{"compound": "CuAg2Ni3O6", "space_group": "#12", "method": "DFT (LDA)", "remark": "doubtful: it includes the strain energy of another functional's geometry", "ΔE_mix vs. C2/m CuNiO2 and C2/m AgNiO2 [meV atom⁻¹]": 42.38}